| crystal | symmetry | system | method | isotropic surface stress f (tensile positive) [N/m] |
|---|---|---|---|---|
| Fe4Ir | I4/m | (110) surface, ending in Fe over Fe and Ir | DFT-r2SCAN | 1.7 |
| YbRh2Ge2 | I4/mmm | (001) face, terminated by a half-occupied layer of Yb over Ge | DFT-r2SCAN | 0.4 |
| BaRh2B2 | I4/mmm | (103) face, terminated by Rh over B | DFT-r2SCAN | 0.7 |
| CuAl2AsSe2 | I-4m2 | (001) surface, ending in half a plane of Cu over Se | DFT-r2SCAN | -0.1 |
| AgOCN | P2_1/m | (100) face, terminated by O over C | r2SCAN+rVV10 | 0.1 |
| Heusler Co2VAl | - | (110) face, terminated by Co2VAl over Co2VAl | DFT-r2SCAN | 2.3 |
| Zr3Ru4In | R-3m | (01-12) face, terminated by a half-occupied layer of Zr over 2 Ru | DFT-r2SCAN | 1.3 |
| IrIn2 | Fddd | (001) face, terminated by a half-occupied layer of In over In | DFT-r2SCAN | 0.6 |
| C2H12F6N2O6P2U2 | P-1 | (-111) surface, ending in H over HF | r2SCAN+rVV10 | 0.4 |
| Y2CuZn2 | C2/m | (20-1) face, terminated by Y2Zn over Zn | DFT-r2SCAN | 1.1 |
| Ba8PtAu2 | C2/m | (221) surface, ending in Au over Ba | DFT-r2SCAN | 0.3 |
| TmIr3B2 | P6/mmm | (0001) face, terminated by a half-occupied layer of Ir over TmB2 | DFT-r2SCAN | -0.6 |